Simulation summary

compound  symmetry  system  functional  remark  result
NiSeS  -  nitrogen-for-sulfur substitution (N_{S}) in a sheet, dopant: N, 25%  DFT-PBEsol  -  DOS within ~0.4 eV of EF 0.612 states/eV per atom
La2Ni2Au  No. 65  barium-for-lanthanum substitution (Ba_{La}), dopant: Ba, 25%  DFT-r2SCAN  -  DOS within ~0.4 eV of EF 0.741 states/eV per atom
ZnC  No. 164  neutral zinc-site vacancy (V_{Zn}), 36 atoms per supercell  rVV10  -  DOS within ~0.4 eV of EF 0.178 states/eV per atom
LaPt2ZnSi  No. 129  aluminum-for-zinc substitution (Al_{Zn}), dopant: Al, 25%  vdW-DF-cx  -  DOS within ~0.4 eV of EF 0.689 states/eV per atom
Ta4InC2As  No. 187  antimony-for-arsenic substitution (Sb_{As}), substituted fraction x = 1/4  DFT-r2SCAN  -  DOS within ~0.4 eV of EF 0.373 states/eV per atom
Y3Pd2Ga  No. 123  -  DFT-PBEsol  -  DOS within ~0.4 eV of EF 0.607 states/eV per atom
Cu13Zn3  No. 187  cadmium-for-zinc substitution (Cd_{Zn}) (site 2 of 2), substituted fraction x = 1/9  SOGGA  -  DOS within ~0.4 eV of EF 0.288 states/eV per atom
TiNbWAl9  No. 8  neutral aluminum-site vacancy (V_{Al}) (next to 8 Al, 3 Ti and 1 W), 36 atoms per supercell  TM  -  DOS within ~0.4 eV of EF 0.320 states/eV per atom
Nb2CSSe  -  neutral selenium-site vacancy (V_{Se}) in a sheet, 35 atoms per supercell  DFT (LDA)  -  DOS within ~0.4 eV of EF 0.315 states/eV per atom
Hf3TaMn4  No. 123  bismuth-for-tantalum substitution (Bi_{Ta}), substituted fraction x = 1/4  DFT-PBEsol  doubtful: two programs disagree under PBEsol  DOS within ~0.4 eV of EF 1.072 states/eV per atom; net spin magnetisation per cell 8.954 μB
TiMoCo6  No. 25  neutral cobalt-site vacancy (V_{Co}) (site 3 of 4), 32 atoms per supercell  DFT-r2SCAN  doubtful  DOS within ~0.4 eV of EF 0.839 states/eV per atom; spin polarisation near the Fermi level -42.12 %; net spin magnetisation per cell 27.25 μB; maximum spin magnetic moment on a single atom 1.726 μB
MoWCo3Pt4  No. 8  -  TM  -  DOS within ~0.4 eV of EF 0.751 states/eV per atom; spin polarisation near the Fermi level -37.71 %; maximum spin magnetic moment on a single atom 1.566 μB
niobium diselenide  No. 194  tungsten-for-niobium substitution (W_{Nb}) (site 1 of 2), dopant: W, 25%  DFT (LDA)  -  DOS within ~0.4 eV of EF 0.538 states/eV per atom
CaNiAsN  No. 129  -  DFT-r2SCAN  -  DOS within ~0.4 eV of EF 0.364 states/eV per atom
La6As2SeS3  C2/m  -  WC  -  DOS within ~0.4 eV of EF 0.472 states/eV per atom
Ge2SiC  No. 6  gallium-for-silicon substitution (Ga_{Si}) (next to 3 C), substituted fraction x = 1/6  r2SCAN+rVV10  -  DOS within ~0.4 eV of EF 0.074 states/eV per atom